DFT results

indium gallium oxide (amorphous, 1 In per 1 Ga), O atom (bonded to 3 In and 1 Ga; to 2 In and 1 Ga without the defect; 3.66 Å from the defect) at an O vacancy holding one H (charge -1; as H on metal; the missing O was bonded to 1 In and 2 Ga; nearest metals Ga at 2.0 Å, Ga at 2.2 Å, In at 2.3 Å, In at 2.8 Å and In at 3.5 Å)
functional: LAK on r²SCAN geometries
remark: such values missed their lab check; a learned potential made the glass; metals trap two of the electrons, and in HSE06 such forms are almost never as stable as charge +1; includes a lasting rearrangement of the glass
electric quadrupole coupling constant C_Q of the O-17 nucleus: 1.38 MHz

gaseous Mn(C5H5)(C3H2F2)(CO)2 (C3H2F2 has SMILES C=C=C(F)F), from the P-1 crystal, 2 f.u. per primitive cell
functional: rev-vdW-DF2
dipole moment μ: 4.48 D
lowest harmonic vibrational frequency: 27 1/cm
mean distance between bonded manganese and carbon atoms: 2.042 angstrom